{"formula": "(103)-oriented Fe2YGe2 surface", "sg": "I4/mmm", "xc": "r²SCAN", "work function [eV]": 4.05}